At the r²SCAN level, 1T-Li2NiO2 (0001) (14.8 Å film) shows an ionization potential of 2.9 eV.

At the GGA-PBEsol level, MgZn2S3 (I-4m2) shows a lattice constant a of 3.848 Å, a lattice constant c of 16.44 Å, a density of 3.428 g/cm³, a mean distance to the nearest neighbour of 2.347 Å and a shortest distance between two atoms of 2.330 Å.

According to rev-vdW-DF2, Al substituting for In in BaCu2InS4 (I-42m) (1 in 4) (remark: doubtful: it includes the strain energy of another functional's geometry) has a substitution energy of -1.5 eV.

At the HSE12 level, rutile MgF2 (110) (13.1 Å film) shows an ionization potential of 11.0 eV.

At the r2SCAN+D3(BJ) level, Ti substituting for Sb (site 3 of 3) in SbTe (P-3m1) (1 in 18) (remark: doubtful: the moment doesn't fit the electron count, so bands are partly filled on this k-mesh) shows a theoretical gap between filled and empty levels of 0.000 eV.

At the HSEsol level, Ti2CuH2 (I4/mmm) shows a theoretical band gap of 0.0 eV.

According to r²SCAN, the neutral point defect V_Zn (site 2 of 3) in 6H-ZnS (P63mc) (36-atom cell) has a mean outward shift of the defect site's first shell of neighbours of -0.039 Å and a largest shift of a host atom of 0.079 Å.

At the SevenNet-l3i5 (machine-learned potential) level, Pb8Se3S3 (C2/m) shows a volume of 30 Å³ per atom.

At the r²SCAN level, a (111) slab of Pd-In compound PdIn2 (Fm-3m) (18.3 Å film) (remark: doubtful) shows a density of states within about 0.2 eV of the Fermi level of 0.396 states/eV per atom.

At the HSE level, Na2AgCl3 (I4/mmm) shows a formation energy of -1.5 eV per atom.

At the r²SCAN level, Pd2Ge (palladium germanide) (P31m) shows a density of states within about 0.4 eV of the Fermi level of 0.239 states/eV per atom.

According to r²SCAN, the neutral point defect V_N (site 5 of 6) in Sc4InGaN6 (scandium indium gallium nitride) (Pmm2) (24-atom cell, from the pure elements) has a formation energy of 3.5 eV.

At the DFT-LDA level, a (10-10) slab of Co-Sn compound CoSn (P63/mmc) (6.7 Å film) shows a density of states within about 0.2 eV of the Fermi level of 1.000 states/eV per atom.

At the r2SCAN-L level, the Ta-Pt-Ag compound Ta2Pt9Ag (P4/mmm) shows a density of states within about 0.4 eV of the Fermi level of 0.420 states/eV per atom.

According to PET-OMat-S+D3(BJ) (machine-learned potential), As substituting for S (site 2 of 4) in HfTiS2Se2 (P3m1) (1 in 12) has a substitution energy of 2.6 eV.

According to MACE-MPA-0 (machine-learned potential), the Mn-Co-Fe-Ni compound MnCoFe3Ni3 (I4mm) has a shear modulus (Hill average) of 69.63 GPa, a Young's modulus (Hill average) of 180.8 GPa, a highest zone-centre vibration of the computed cell of 256.3 cm⁻¹, an energy of mixing from Mn2Fe3Ni3 and Co2Fe3Ni3 in the P4mm structure of 17.29 meV/atom, a Poisson's ratio (Hill average) of 0.298 and a longitudinal speed of sound in a polycrystal of 5.415 km/s.

According to SevenNet-l3i5 (machine-learned potential), a (110) slab of Mn-Fe-Pt-Ni compound MnFe4PtNi4 (P4mm) (5.4 Å film) has a surface energy of 2.1 J/m².

At the HSE level, a (100)-oriented slab of Cr-Rh compound CrRh8 (about 8 Å thick ({110} on the underlying cubic axes), with Ir for the outermost Rh) shows a work function of 4.7 eV.

At the r²SCAN level, the Hf-Zr-Pt-Au compound Hf2Zr2PtAu3 (I4mm) shows a bulk modulus of 148 GPa.

According to r²SCAN, the neutral point defect V_Cu (site 2 of 4) in Cu9Zn2Ge (copper zinc germanide) (P4/mmm) (48-atom cell) has a density of states within about 0.4 eV of the Fermi level of 0.281 states/eV per atom.

According to GGA-PBEsol, a neutral Ba vacancy (site 1 of 2) in Ba3In2WO9 (P-3m1) (45-atom cell, from the pure elements) has a formation energy of 8.4 eV.

At the HSE level, the Zr-Mn-Rh compound Zr4MnRh3 (P4/mmm) (remark: doubtful: it includes the strain energy of another functional's geometry) shows a formation energy of -0.6 eV per atom.

According to GGA-PBEsol, the (001) surface of MoSi2O6 (C2/c) (4.9 Å film) has a surface energy of 1.8 J/m².

According to SOGGA, Hf3Zr5N8 (hafnium zirconium nitride) (R-3m) has a density of states within about 0.4 eV of the Fermi level of 0.307 states/eV per atom.

At the HSE level, a two-dimensional crystal of AuTlBr4 (gold thallium bromide) (C2/m) (1 layer) shows an ionization potential of 7.2 eV.

According to HSE, the Pd-Cu-Zn-Al compound PdCuZnAl (F-43m) has a theoretical band gap of 0.0 eV.

Experiment gives undoped MoO3 (Pnma) a band gap of 2.9 eV. At the B3PW91 level, Zn substituting for Mo in MoO3-II (P21/m) (25% Zn) (remark: doubtful) shows a theoretical widest gap near the Fermi level of 1.779 eV.

At the r²SCAN level, Nb2V2C3 (niobium vanadium carbide) (C2/m) shows a lattice constant a of 10.39 Å, a lattice constant b of 3.073 Å, a lattice constant c of 5.218 Å, a density of 6.736 g/cm³, a mean distance to the nearest neighbour of 2.057 Å and a β of the conventional cell of 106.6 °.

At the r2SCAN+rVV10 level, a (10-10) slab of W-Co-Ni compound W2Co3Ni3 (R32) (5.8 Å film) shows a work function of 4.6 eV.

According to DFT-LDA, YTiO3 (R3c) (remark: doubtful: it includes the strain energy of another functional's geometry) has a formation energy of -3.6 eV per atom.

At the r²SCAN level, NaLiBe2P2 (sodium lithium beryllium phosphide) (P-3m1) shows a lattice constant a of 3.650 Å and a lattice constant c of 8.066 Å.

At the r2SCAN+D3(BJ)-ATM level, a (100) slab of RbAgInCl6 (rubidium silver indium chloride) (C2) (3.5 Å film) shows a surface energy of 0.2 J/m².